Simulation summary

With PBE+D3(BJ), we obtain for NbMoS4 (P-6m2) (-0.75% uniaxial strain along [11-20]) a strain averaged over the two transverse directions of 0.138 %.

With DFT (PBE), we obtain for HfTiI₈ (P2) (+0.5% [100] uniaxial strain) (remark: doubtful) an electron effective mass m* of 2.32 m_0.

Calculations on LiScMn₂O₄ (P4/mmm) with SevenNet-l3i5 (machine-learned potential) (remark: not the ground state) yield a wavenumber of the lowest-lying optical phonon at the Brillouin zone centre (negative if imaginary) of -206.7 cm-1.

Calculations on NbReSTe3 (P3m1) with vdW-DF-cx yield a formation enthalpy of -0.20 eV per atom.